First-principles data

Q: What does WC give for ScNiCoIn (F-43m)?
A: The N(E) within ~0.2 eV of EF is 0.605 states/eV per atom, the Fermi-surface average of vF is 3.716 10⁵ m/s, the spin polarization near the Fermi level is -1.39 % and the largest atomic spin magnetic moment is 0.768 Bohr magnetons.

Task: estimate the HSE06 result for AgCuAu (No. 156).
Answer: computed bandgap 0.0 eV

Task: estimate the HSE06+D3(BJ) result for In2Ga2SSe3 (R3m).
Answer: computed bandgap 1.3 eV

Q: What does HSE06 give for TiMoN (P4/nmm)?
A: The min. optical phonon freq. at Γ (imag. as negative) is 146.7 1/cm.

Task: estimate the PBEsol result for In2SiGeO7 (No. 74) (remark: doubtful: the cell and its end members may not have kept one structure).
Answer: E_mix (ref. In2Si2O7 and In2Ge2O7, both Fd-3m) -1.967 meV/atom

Q: What does r²SCAN give for NbInTlNaTe4 (No. 23)?
A: The hole eff. mass (directional harmonic avg.) is 0.488 mₑ.

Q: What does rVV10 give for Sn3GeS4 (Pm)?
A: The hole eff. mass (directional harmonic avg.) is 0.402 mₑ, the GH is 18.07 GPa, the Hill Young's modulus EH is 45.46 GPa and the ν (Hill average) is 0.258.

Task: estimate the HSE06 result for ZnBeSe2 (No. 31).
Answer: computed Eg (direct) 3.400 eV